{"compound": "elpasolite AgCs₂SbCl₆", "system": "+3% biaxial strain parallel to (001), zero out-of-plane strain", "method": "GGA-PBEsol", "ΔE vs. the undeformed cell [meV per atom]": 9.336, "half-trace of the in-plane stress tensor (compression negative) [GPa]": 1.601}
{"compound": "A15 Ti3Ir", "space_group": "Pm-3n", "system": "-3% biaxial strain in the (111) plane", "method": "MACE-MPA-0 (machine-learned potential)", "ΔE vs. the undeformed cell [meV per atom]": 20.30, "half-trace of the in-plane stress tensor (compression negative) [GPa]": -7.571}
{"compound": "ordered Cd₀.₅Hg₀.₅S", "space_group": "P3m1", "system": "uniaxially strained by +1% along [0001]", "method": "PET-MAD-S 1.6 (machine-learned potential)", "ΔE vs. the undeformed cell [meV per atom]": 0.462, "uniaxial tensile stress (negative in compression) [GPa]": 0.597}
{"compound": "ordered Hg₀.₅Zn₀.₅S", "space_group": "P6₃mc", "system": "uniaxially strained by +1.6% along [112̄0]", "method": "WC", "ΔE vs. the undeformed cell [meV per atom]": 0.779, "uniaxial tensile stress (negative in compression) [GPa]": 0.691}
{"compound": "ordered Ge₀.₅Si₂.₅N₄", "space_group": "I4̄", "system": "under biaxial strain of +0.8% in the (001) plane", "method": "GGA-PBE", "ΔE vs. the undeformed cell [meV per atom]": 1.322, "half-trace of the in-plane stress tensor (compression negative) [GPa]": 2.761}
{"compound": "cubic TiSrO₃", "space_group": "Pm3̄m", "system": "under biaxial strain of -1% in the (001) plane", "method": "r²SCAN", "ΔE vs. the undeformed cell [meV per atom]": 3.336, "half-trace of the in-plane stress tensor (compression negative) [GPa]": -4.232}
{"compound": "ordered In₀.₂₅Ga₀.₇₅N", "space_group": "Pm", "system": "uniaxially strained by -1% along [010]", "method": "GFN1-xTB (tight binding)", "ΔE vs. the undeformed cell [meV per atom]": 0.525, "uniaxial tensile stress (negative in compression) [GPa]": -1.243}
{"compound": "shandite-type Pb₂Ni₃Se₂", "system": "under biaxial strain of +0.75% in the (101̄0) plane", "method": "MACE-MPA-0 (machine-learned potential)", "ΔE vs. the undeformed cell [meV per atom]": 0.488, "half-trace of the in-plane stress tensor (compression negative) [GPa]": 0.533}